1. cubic KTaO3, point defect N_O, 8.33% N substitution: DFT-r2SCAN total magnetization of the cell 1 Bohr magnetons, max. atomic spin moment ms 0.598 Bohr magnetons
2. La4MgOS6 (P63mc, No. 186), point defect Bi_Mg, 1/4 substitution: DFT-PBE total magnetization of the cell 1 Bohr magnetons, max. atomic spin moment ms 0.148 Bohr magnetons
3. orthorhombic KCNS, point defect O_N, 1/8 substitution: DFT-PBEsol total magnetization of the cell 1 Bohr magnetons, max. atomic spin moment ms 0.139 Bohr magnetons
4. ordered Hf0.5Ti0.5Cl4 (P2, No. 3), point defect S_Cl (site 4 of 4), 1/24 substitution: PBE+D3(BJ) total magnetization of the cell 1 Bohr magnetons, max. atomic spin moment ms 0.499 Bohr magnetons
5. Cs3P2Cl9 (P-3m1, No. 164), neutral point defect V_P, 28 atoms per supercell: DFT-r2SCAN (remark: doubtful: the moment doesn't fit the electron count, so bands are partly filled on this k-mesh) total magnetization of the cell 0.855 Bohr magnetons, max. atomic spin moment ms 0.239 Bohr magnetons
6. ordered MgS0.375Se0.625 (R3m, No. 160), point defect As_S (site 3 of 3), 11.1% As substitution: DFT (LDA) total magnetization of the cell 1 Bohr magnetons, max. atomic spin moment ms 0.566 Bohr magnetons
7. Hf3S4Se2 (P-3m1), As substituting for Se, 1 in 8: DFT (LDA) (remark: doubtful) total magnetization of the cell 0.423 Bohr magnetons, max. atomic spin moment ms 0.171 Bohr magnetons
8. MoTe2, point defect As_Te in a sheet, 7.14% As substitution: DFT-HSE06 (remark: doubtful) total magnetization of the cell 1 Bohr magnetons